amorphous In95W5 oxide | DFT (r2SCAN) (remark: a learned potential made the glass) | static k value: 17.7
amorphous (SiO2)0.671(Y2O3)0.22(CaO)0.11 | DFT (r2SCAN) (remark: a learned potential made the glass) | static k value: 10.5
amorphous Ge47Te15Se38 | DFT (r2SCAN) (remark: a learned potential made the glass) | static k value: 21.7
amorphous Si0.57Al0.24La0.19O1.629N0.104 | DFT (r2SCAN) (remark: a learned potential made the glass) | static k value: 8.10
amorphous Si74N17O9 at 2.383 g/cm³ | DFT (r2SCAN) (remark: a learned potential made the glass) | static k value: 13.7
amorphous (ZrO2)0.765(La2O3)0.235 | DFT (r2SCAN) (remark: a learned potential made the glass) | static k value: 23.1
amorphous Ge17As39Sb11Se33 | DFT (r2SCAN) (remark: a learned potential made the glass) | static k value: 14.8
amorphous (TiO2)0.857(Ta2O5)0.086(Al2O3)0.057 | DFT (r2SCAN) (remark: a learned potential made the glass) | static k value: 27.9
amorphous (Ta2O5)0.429(HfO2)0.571 | DFT (r2SCAN) (remark: a learned potential made the glass) | static k value: 19.3
amorphous (Al2O3)0.449(HfO2)0.348(MgO)0.203 | DFT (r2SCAN) (remark: a learned potential made the glass) | static k value: 10.8
amorphous (HfO2)0.614(La2O3)0.136(ZrO2)0.136(SiO2)0.114 | DFT (r2SCAN) (remark: a learned potential made the glass) | static k value: 19.8
amorphous (SiO2)0.696(CaO)0.217(Y2O3)0.087 | DFT (r2SCAN) (remark: a learned potential made the glass) | static k value: 8.17